Er-doped, O-deficient tetragonal Hf<sub>0.5</sub>Zr<sub>0.5</sub>O<sub>2</sub> (P42/nmc) with Er on 6.25% of cation sites and compensating vacancies on 1.56% of O sites (clamped to the polar phase's (001) plane at +2% biaxial strain, in its own lowest orientation, one quasi-random Hf15Zr15Er2O63 cell) was studied in HSE06 on r2SCAN+rVV10 geometries (remark: not checked against measurements; the tetragonal cell is distorted, and is tetragonal only on average; 4f levels left out), where its calculated bandgap (counting any defect levels) equals 5.63 eV. Ce:HfO<sub>2</sub> (monoclinic P21/c, 12.5% cation substitution, dopants clustered on adjacent sites) (stress-free, Hf28Ce4O64 cell) was studied in HSE06 on r2SCAN+rVV10 geometries (remark: not checked against measurements), where its calculated bandgap (counting any defect levels) equals 3.95 eV. Sc-doped monoclinic ZrO<sub>2</sub> (P21/c) with Sc on 6.25% of cation sites and charge-compensating vacancies on 1.56% of O sites (clamped to the polar phase's (111) plane at +3% biaxial strain, in its own lowest orientation, one quasi-random Zr30Sc2O63 cell) was studied in HSE06 on r2SCAN+rVV10 geometries (remark: not checked against measurements), where its calculated bandgap (counting any defect levels) equals 4.99 eV. polar orthorhombic (Pca21) HfO2 with Be on 6.25% of the cation sites and compensating vacancies on 3.12% of the O sites (stress-free, one quasi-random Hf30Be2O62 cell, uniform polarization reversal with oxygen crossing the cation planes, through Pbcm) was studied in HSE06 on r2SCAN+rVV10 geometries, where its calculated bandgap (at the transition state) equals 5.19 eV. Within HSE06 on r2SCAN+rVV10 geometries, the polar o-phase of HfO<sub>2</sub> (Pca2₁) (clamped to the polar phase's (101) plane at -2% biaxial strain, in its own lowest orientation) (remark: not checked against measurements) is found to have a calculated bandgap of 6.16 eV. Mg/Si co-substituted wurtzite GaN with cation-site fractions of 8.33% Mg and 8.33% Si (stress-free, one quasi-random Ga40Mg4Si4N48 cell) was studied in DFT (LDA) (remark: the same calculation in HSE06 missed its lab check), where its calculated bandgap (counting any defect levels) equals 1.99 eV. Within DFT-PBEsol, Sr-doped monoclinic HfO<sub>2</sub> (P21/c) with Sr on 3.12% of cation sites and charge-compensating vacancies on 1.56% of O sites (clamped to the polar phase's (111) plane at 0% biaxial strain, in its own lowest orientation, one quasi-random Hf31SrO63 cell) (remark: not checked against measurements; the monoclinic phase is strongly distorted) is found to have a calculated bandgap (counting any defect levels) of 3.82 eV. Within HSE06 on r2SCAN+rVV10 geometries, Gd-doped, O-deficient tetragonal ZrO<sub>2</sub> (P42/nmc) with Gd on 6.25% of cation sites and compensating vacancies on 1.56% of O sites (clamped to the polar phase's (111) plane at +2% biaxial strain, in its own lowest orientation, one quasi-random Zr30Gd2O63 cell) (remark: not checked against measurements; the tetragonal cell is distorted, and is tetragonal only on average; 4f levels left out) is found to have a calculated bandgap (counting any defect levels) of 5.56 eV. ZrO<sub>2</sub>:Zn (Pca2₁, 6.25% cation-site substitution, 3.12% of O sites vacant for charge balance) (stress-free, one quasi-random Zr30Zn2O62 cell) was studied in HSE06 on r2SCAN+rVV10 geometries (remark: not checked against measurements), where its calculated bandgap (counting any defect levels) equals 5.13 eV. polar orthorhombic (Pca21) ZrO2 with Ba on 9.38% of the cation sites and compensating vacancies on 4.69% of the O sites (stress-free, one quasi-random Zr29Ba3O61 cell, lowest unconstrained path found for polarization reversal in 32 formula units) was studied in HSE06 on r2SCAN+rVV10 geometries (remark: the polar phase is strongly distorted; the saddle is unconfirmed), where its calculated bandgap (at the transition state) equals 5.10 eV. ZrO<sub>2</sub> in the monoclinic P21/c phase, Sc substituting on 3.12% of cation sites and F on 1.56% of anion sites (stress-free, one quasi-random Zr31ScO63F cell) was studied in DFT-HSE06 (remark: not checked against measurements), where its calculated bandgap (counting any defect levels) equals 5.33 eV. SrSnO<sub>3</sub> with the perovskite structure ((001) film at -3% biaxial strain, space group I4/mcm) was studied in HSE06 on r2SCAN+rVV10 geometries (remark: not checked against measurements), where its calculated bandgap equals 3.99 eV. TiO<sub>2</sub>:Be,Ta (rutile, 1 Be_Ti + 2 Ta_Ti in 16 f.u.) (lowest arrangement found, stress-free, space group Cm) was studied in DD-PBE0 on r2SCAN+rVV10 geometries (remark: not checked against measurements; the rutile cell is partly reconstructed; the rutile cell can't hold a distortion that may lower it), where its calculated bandgap equals 3.29 eV. Within HSE06 on r2SCAN+rVV10 geometries, wz-Al<sub>0.75</sub>Sc<sub>0.25</sub>N with Zr and compensating vacancies on 6.25% and 2.08% of the cation lattice sites, respectively ((0001) film at -1% biaxial strain, one quasi-random Al32Sc12Zr3N48 cell) (remark: this method missed its lab check) is found to have a calculated bandgap (counting any defect levels) of 3.59 eV. Within HSE06 on r2SCAN+rVV10 geometries, antiparallel bilayer ZrSe<sub>2</sub> with AbC AcB stacking (under a vertical pressure of 4 GPa, sites lettered from the bottom, anions in capitals) (remark: not checked against measurements) is found to have a calculated bandgap of 1.15 eV. Al<sub>0.75</sub>Sc<sub>0.25</sub>N, layered hexagonal, buckling suppressed by constraint, cation-site dopants Zn (8.33%) and Si (8.33%) (stress-free, one quasi-random Al28Sc12Si4Zn4N48 cell) was studied in HSE06 on r2SCAN+rVV10 geometries (remark: this method missed its lab check), where its calculated bandgap (counting any defect levels) equals 2.99 eV.